r2SCAN+U predicts that Mo8Zr7FeO32 [C2] has a density of 6.49 g/cm³ and an energy above competing phases of 65 meV/atom.

r2SCANh gives Hg7Cu16SrGe8S32 [Cm] an energy of formation of -0.5 eV/atom.

r2SCAN+rVV10 gives Nb2CuS4 [P3m1] an energy of formation of -1.1 eV/atom.

r2SCAN+rVV10 predicts that Ag24RuP7Te32 [Cm] has a net moment of 0.0 μB/atom.